Calculated properties

With PBEsol, we obtain for tetragonal (P42/nmc) ZrO2 with Ce on 6.25% of the cation sites (clamped to the polar phase's (111) plane at +3% biaxial strain, in its own lowest orientation, one quasi-random Zr30Ce2O64 cell) (remark: the same calculation in r2SCAN+rVV10 missed its lab check; the tetragonal cell is distorted, and is tetragonal only on average) an average clamped static dielectric constant of 32.5, a static κ normal to the film at fixed strain, fourfold axis about 55° off the film normal of 28.1, a lowest principal static dielectric constant at constant strain of 22.5, a middle principal static relative permittivity at fixed strain of 32.9 and a highest principal static relative permittivity at constant strain of 42.1.
Calculations on the polar dissociation of an isolated SiF(NCO) molecule to Si(NCO)⁺ and F⁻ by electron impact with PBE0-D3(BJ)//ωB97X-D3(BJ) (remark: not checked against measurements) yield a reaction threshold energy from thermochemistry at 0 K of 9.95 eV.
Calculations on gaseous SiMe3(NEtMe)⁺ (doublet, cation of: (ethylmethylamino)trimethylsilane) with ωB97X-D3(BJ) yield a zero point energy (ZPE) of 6.069 eV.
With B2GP-PLYP-D3(BJ)//ωB97X-D3(BJ), we obtain for the gas-phase dissociation SiMe2(vinyl) → SiMe(vinyl) + CH3 (remark: not checked against measurements) a ΔE_diss(0 K) of 2.60 eV.
Calculations on nitrogen at the Σ7 (321)[-111] symmetric tilt grain boundary in body-centered cubic molybdenum (solute coverage of one atom per 0.93 nm²) with RPBE (remark: only its sign in r2SCAN was checked against measurements) yield a Rice-Wang change in work of separation per solute atom, solute left in its as-cleaved position (negative if embrittling) of -0.53 eV.
Calculations on a Hf atom (bonded to 7 O at 2.02 to 2.32 Å; 3.1 Å from the defect's centre; 3.1 Å into the amorphous HfO2 from the electrode's outer plane) at Al on N's site (0.7 Å outside the electrode's outer plane) in a stack of TiN(001)/a-HfO2/TiN(001) (+5.2 O/nm²) with r2SCAN ΔSCF (remark: atoms' shifts narrowly missed their lab check; one small model of the interface; the stack has a lower, rebuilt form; includes a wider rearrangement of the stack; atoms move off their sites; the oxide's binding energies are probably too high) yield a Hf 4f core-level shift relative to the free HfF4 molecule (solid BE from E_F, molecular BE from E_vac) of -8.58 eV.
With optB88-vdW//r2SCAN+rVV10, we obtain for the reaction O-H* + GaMe3 → O-GaMe2* + CH4 (GaMe3 = trimethylgallium) at a full inhibitor layer of aniline (bound by aniline + OH* → C6H6N* + H2O; 4.5 per nm²) on OH-terminated amorphous Al2O3 (7.2 OH nm⁻²) (cell footprint 1.11 nm²) (remark: not checked against measurements; one patch of a glass that a learned potential made; the slab has a lower form) a transition-state energy referenced to the reactants at infinite separation of 1.01 eV, an activation barrier relative to the adsorbed state of 1.52 eV, a transition-state energy difference between the inhibited and uninhibited surfaces (inhibited − uninhibited, each at its best site) of 1.86 eV, an adsorbed-product state energy with respect to the isolated reactants of 0.20 eV and a reaction energy between isolated reactants and isolated products of -0.96 eV.
Calculations on Al on Li's site in ferroelectric LiNbO3 (R3c) with r2SCAN with HSE06 band edges + a polaron self-interaction correction (remark: the host's gap is unsure) yield a (+2/+1) charge transition level above the VBM of 4.42 eV and a (+2/+1) charge transition level below the CBM of 0.62 eV.
Calculations on a free-standing (010) slab of monoclinic (P21/c) Hf0.5Zr0.5O2 with 6 cation layers (alternating Hf and Zr planes, 2 O replaced by NH per 27 Å² cell on each surface) with HSE06 on r2SCAN+rVV10 geometries (remark: this method missed its lab check; sensitive to the arrangement of H; the k-mesh can miss a band edge) yield an ionisation energy I from bulk E_v (mean of top and bottom faces) of 6.47 eV.
Calculations on the 24 In atoms in InGaZnO4 quenched into the amorphous state at 3 K ps⁻¹ (pristine structure from quench run 7) with LAK on r2SCAN geometries (remark: such values missed their lab check, which had only other elements; a learned potential made the glass) yield an avg. ¹¹⁵In QCC magnitude (C_Q, all sites) of 179 MHz, a mean absolute ¹¹⁵In C_Q of the 9 InO5 sites of 167 MHz and a mean absolute ¹¹⁵In C_Q of the 13 InO6 sites of 181 MHz.
With r2SCAN ΔSCF on r2SCAN+rVV10 geometries, we obtain for a Mo atom (in Cl2HMoO2; bonded to 2 O, H and 2 Cl) of reacted MoO2Cl2 (turned into Cl2HMoO2 (with H from the slab, on Si)) on Si(110), with one H on each top Si atom (coverage 0.80 per nm²) (remark: its lab check passed, but had no case like this; its calibration, in a metal, may not carry over; other products may be lower; less sure, as electrons probably drifted into a level that the hole pulls down; less sure for a transition metal in a compound) a Mo 3d5/2 core-electron binding energy (CEBE) from the adsorbate-free substrate's vacuum level on a scale anchored to one measured line of 235.66 eV.
With ωB97M-V//ωB97X-D3(BJ), we obtain for the gas-phase dissociation HC3N⁻ → NCCC⁻ + H (parent molecule: cyanoacetylene) (remark: not checked against measurements) a ΔE of dissociation at 0 K of 1.56 eV.
With r2SCAN-D4//rev-vdW-DF2, we obtain for gaseous Zr2Cl8 in the saturated vapor over solid ZrCl4 (one-dimensional polymer, space group P2/c, primitive-cell Z = 2) (remark: the same calculation in rev-vdW-DF2 missed its lab check on differences between like compounds; melting and decomposition are ignored) a vapor mole fraction y_i at P_sat = 1 Torr of 8.1e-05.
Calculations on SiCl* + H* → HCl* + Si* on the Si-terminated IrSi(011) surface (b < a < c) with RPBE//rev-vdW-DF2 (remark: not checked against measurements) yield a reaction energy for separately adsorbed reactants and products of 1.19 eV.
With r2SCAN + T-matrix and Boltzmann transport, we obtain for Nb on Zn's site in wurtzite ZnO (P63mc) (charge +3, no free-carrier scattering, 1e20 defects/cm³, averaged over directions) (remark: this method missed its lab check on dopants that give free carriers; the defect's scattering is probably a little low; the change in the bonds probably reaches beyond the atoms calculated) a reduction in lattice thermal conductivity at 300 K of 52 % and an additional thermal resistivity at 300 K of 22 m K/kW.
Calculations on a nitrogen-on-oxygen substitution (N_O) in cubic yttrium oxide (charge +2, spin 1/2, about C1 symmetry, nucleus: N with 1 O at 1.38 Å and 3 Y at 2.30 to 2.58 Å, part of the defect and with the most spin) with r2SCAN on HSE06 geometries yield a C_Q(¹⁴N) of -7.54 MHz and a spin density integrated over the atom's Voronoi cell of 0.693 electrons.
With HSE06+rVV10 on r2SCAN+rVV10 geometries, we obtain for one Ti atom on free-standing pristine monolayer InSe (where it lands, in a periodic sheet of 64 atoms) (remark: the spin state depends on the k-mesh) a HOMO energy relative to the vacuum level on the atom's side of -4.03 eV and an E_LUMO − E_vac (atom side) of -3.85 eV.
Calculations on the gas-phase reaction H2 → 2 H with r2SCAN-D4//PBE0-D3(BJ) (remark: not checked against measurements) yield a 298 K enthalpy of reaction of 428.2 kJ/mol.
With r2SCAN+rVV10 + harmonic transition-state theory on rescaled r2SCAN geometries and vibrations, we obtain for carbon hopping between interstitial positions in iridium (Fm-3m) (remark: the same calculation in r2SCAN missed its lab check on diffusivities) a log10 of the diffusion coefficient in m²/s at 100 °C of -27.6, a log10 of the diffusion coefficient in m²/s at 400 °C of -18.0, a log10 of the diffusion coefficient in m²/s at 800 °C of -13.6, an Arrhenius activation energy E_a of diffusion at 400 °C of 1.59 eV and a log10 D_0 (D_0 in m²/s, T = 400 °C) of -6.2.
Calculations on a shorted capacitor of wurtzite Al0.75Sc0.25N (0001) between Mo(110) electrodes (8 cation planes thick, ordered alloy with zigzag chains of the rarer cation, bcc Mo strained to fit the film, abrupt single-domain model) with r2SCAN+rVV10 (remark: not checked against measurements; the electrode is strained by up to 6.3%) yield a normal component of the electric field within the film (negative if directed against the polarisation) of 4.6 MV/cm.
Calculations on the reaction AlMe2(OiPr) → AlMe2* + OiPr* (AlMe2(OiPr) = isopropoxodimethylaluminium) on pristine Cu(111) (supercell area 0.88 nm², p_gas = 10 Pa) with transition-state theory on r2SCAN+rVV10 (remark: this method missed its lab check on sticking probabilities; with estimated vibrations) yield a log10 of the prefactor of the reaction from the adsorbed state in s⁻¹ at 250 °C of 12.6 and a log10 of the rate constant from the adsorbed state in s⁻¹ at 250 °C of 5.2.
With r2SCAN+rVV10, we obtain for an unsupported (001) nanosheet comprising 6 cationic layers of orthorhombic Pca21-ZrO2 (polar axis: c, cell area: 27 Å², HCl uptake: 2 per face per cell, face labels: as-cut polarization) (remark: not checked against measurements; the film left that phase as it relaxed, and what it became depends on the search; sensitive to the arrangement of H) a difference in vacuum energy level, positively poled face minus negatively poled face of -0.01 eV.
With HSE06 (partly with r2SCAN force constants) + T-matrix and Boltzmann transport, we obtain for a nickel-on-silicon substitution (Ni_Si) in 3C-silicon carbide (F-43m) (defects of charge +2 at 1 × 10²⁰ cm⁻³, no scattering by free electrons or holes) (remark: the same calculation in r2SCAN missed its lab check on dopants that give free carriers; the defect's scattering is probably a little low; may not be converged in the phonon mesh; from a small supercell, whose images affect the defect strongly) a κ_L at 200 K of 378 W/m-K, a κ_L at 400 K of 196 W/m-K and a κ_L at 600 K of 139 W/m-K.
Calculations on a Zn atom (neighbours O at 1.89, 1.90, 1.93 and 2.10 Å; nearest metal Ga at 3.06 Å; 4.76 Å from the defect) at an O vacancy (charge +1; the missing O was bonded to 1 In, 1 Ga and 1 Zn; nearest metals In at 1.9 Å, Zn at 2.0 Å, Ga at 2.6 Å, Ga at 3.7 Å and Ga at 3.9 Å) in amorphous 1:2:1 indium-gallium-zinc oxide with HSE06 on r2SCAN geometries (remark: not checked against measurements; a learned potential made the glass; the isotropic part lacks core polarization; this form is never the stable one in HSE06) yield an isotropic ⁶⁷Zn hyperfine coupling constant of 5.5 MHz, a smallest-magnitude principal component of the zinc-67 hyperfine interaction of 4.8 MHz, a principal value of A(⁶⁷Zn) with the second-largest magnitude of 5.2 MHz and a largest-magnitude principal component of the zinc-67 hyperfine interaction of 6.5 MHz.